Q: What does GGA-PBEsol give for hexagonal MoTiLi$_2$O$_4$ (P$\bar{6}$m2) (on the lattice of Li2HfMoO4)?
A: The average nearest-neighbour interatomic distance is 2.060 angstrom and the average nearest-neighbor distance at the 6-coordinate Ti site is 2.096 angstrom.

Task: estimate the GGA-PBEsol result for trigonal NbTaCN (P3m1) (+2.4% biaxial strain in the (0001) plane, other dimensions held).
Answer: average nearest-neighbour interatomic distance 2.230 angstrom, shortest Nb–neighbor distance in the first coordination shell 2.226 angstrom and maximum first-shell bond length around niobium 2.264 angstrom

Task: estimate the GGA-PBEsol result for wurtzite BN (+1.6% biaxial strain in the (10-10) plane, other dimensions held).
Answer: average nearest-neighbour interatomic distance 1.565 angstrom, shortest B–neighbor distance in the first coordination shell 1.565 angstrom and maximum first-shell bond length around boron 1.601 angstrom

Q: What does GGA-PBEsol give for spinel Al$_2$CuO$_4$ (on the lattice of CuCr2O4)?
A: The average nearest-neighbour interatomic distance is 1.955 angstrom and the average nearest-neighbor distance at the 6-coordinate Al site is 1.947 angstrom.

Q: What does GGA-PBEsol give for tetragonal AlIn$_4$Sr$_5$ (P4/mmm) (on the lattice of Sr5Cd4Al)?
A: The average nearest-neighbour interatomic distance is 3.419 angstrom and the mean first-shell distance at the In site is 3.585 angstrom.

Q: What does PBE+D3(BJ) give for monoclinic SnSSe (Cm) (+2% uniaxial strain along [010], other dimensions held)?
A: The average nearest-neighbour interatomic distance is 2.634 angstrom, the shortest Sn–neighbor distance in the first coordination shell is 2.586 angstrom and the maximum first-shell bond length around tin is 2.732 angstrom.

Task: estimate the r²SCAN result for MgCd4ZnS6 (P3m1) (+2.4% biaxial strain in the (10-10) plane, other dimensions held).
Answer: average nearest-neighbour interatomic distance 2.503 angstrom, shortest Cd–neighbor distance in the first coordination shell 2.558 angstrom and maximum first-shell bond length around cadmium 2.597 angstrom

Task: estimate the GGA-PBEsol result for monoclinic SnZrHfGeO$_8$ (Pm) (-1.5% uniaxial strain along [001], other dimensions held).
Answer: average nearest-neighbour interatomic distance 1.988 angstrom, shortest Hf–neighbor distance in the first coordination shell 2.047 angstrom and maximum first-shell bond length around hafnium 2.082 angstrom

Task: estimate the GGA-PBE result for monoclinic SiO$_2$ (C2/c) (+3% uniaxial strain along [001], other dimensions held).
Answer: average nearest-neighbour interatomic distance 1.624 angstrom, shortest O–neighbor distance in the first coordination shell 1.621 angstrom and maximum first-shell bond length around oxygen 1.628 angstrom

Task: estimate the GGA-PBEsol result for cubic Os$_2$RbC$_6$ (Fd$\bar{3}$m) (on the lattice of RbOs2O6).
Answer: average nearest-neighbour interatomic distance 2.041 angstrom and average nearest-neighbor distance at the 2-coordinate C site 1.898 angstrom

Q: What does PBE+D3(BJ) give for In2TeSe (Cm) (-3.6% biaxial strain in the (001) plane, other dimensions held)?
A: The average nearest-neighbour interatomic distance is 2.694 angstrom, the shortest In–neighbor distance in the first coordination shell is 2.639 angstrom and the maximum first-shell bond length around indium is 2.812 angstrom.

Q: What does GGA-PBEsol give for hexagonal AgCs$_3$O (P6$_3$/mmc) (-3% biaxial strain in the (10-10) plane, other dimensions held)?
A: The average nearest-neighbour interatomic distance is 2.979 angstrom, the shortest Cs–neighbor distance in the first coordination shell is 2.757 angstrom and the maximum first-shell bond length around cesium is 2.771 angstrom.